DFT results

Task: estimate the DFT (PBEsol) result for the band of the antisymmetric Ti-Cl stretch of Cl bonded to Ti (mixed with the bend of OH bonded to Hf and Ti; skeletal bend at Ti bonded to three Cl and two O; the lower in wavenumber of 2 such; one mode per cell) at the reacting site after the step Hf-O-H* + TiCl4 → Hf-O-TiCl3* + HCl (earlier: HfCl4 binds at O-H and loses Cl as HCl, then H2O replaces the grafted group's Cl with OH, releasing HCl (three times)) on hydroxylated α-cristobalite SiO2(101) (single silanols, 4.9 OH/nm²) (simulation cell of 1.6 nm²) (remark: not checked against measurements; the product may have lower forms).
Answer: infrared intensity (per cell, field normal to the surface) 6.2 km/mol